Simulation summary

Compound & Symmetry & Case & Theory & Remark & Length of the most stretched Ru–Ru bond at 28% shear strain [Å] \\
\hline
cubic Ru & Fm-3m, no. 225 & sheared along [-1-12] on (111), cell otherwise free to relax & DFT-r2SCAN & past the first instability in r2SCAN & 2.979 \\